{"compound": "Sn-Zn compound SnZn3", "space_group": "Pm-3m, No. 221", "method": "HSE06", "atomic volume [Å3/atom]": 18}